Simulation summary

Ba$_{4}$Te$_{3}$O [Pm$\bar{3}$m]; OFR2 (remark: doubtful: the cell and its end members may not have kept one structure); energy of mixing from BaO and BaTe in the Fm-3m structure: 323.4 meV/atom
Ba4TeO3 [Pm-3m]; HSE06 (remark: doubtful: it includes the strain energy of another functional's geometry); energy of mixing from BaO and BaTe in the Fm-3m structure: 549.6 meV/atom